DFT results

| crystal | symmetry | case | theory | remark | conduction-band effective mass [m_0] |
|---|---|---|---|---|---|
| trilithium vanadate (Li3VO4) | #121 | - | r2SCAN-L | doubtful | 5.86 |
| C4O2S4 | #14 | - | HSE06+D3 | - | 1.78 |
| Ca2B2SiO7 | P-421m | +2% uniaxial strain along [100] | DFT (r2SCAN) | - | 0.56 |
| carbon dioxide (CO2) | #60 | - | r2SCAN+D3(BJ) | - | 0.71 |